DFT results

Compound, Symmetry, Case, Method, Result, experimental value
SnGeSeTe, #160, -, DFT (PBEsol), calculated widest gap near the Fermi level 0.316 eV; calculated gap between filled and empty levels 0.316 eV, -
3C-gallium(III) phosphide, -, -, AM05, calculated widest gap near the Fermi level 1.600 eV; calculated gap between filled and empty levels 1.600 eV, "band gap = 2.24 eV (sphalerite, 298 K)"
Zn3SSeTe, #156, "neutral V_Te center, 24-atom host supercell", RPBE, calculated widest gap near the Fermi level 1.009 eV; calculated gap between filled and empty levels 1.009 eV, -
ZnCdMg6O8, #10, "neutral H_i center, 32-atom host supercell", HSE06+D3(BJ), calculated widest gap near the Fermi level 2.740 eV; calculated gap between filled and empty levels 0.372 eV; net spin moment of the cell 0.997 μB; largest spin moment on one atom 0.176 μB, -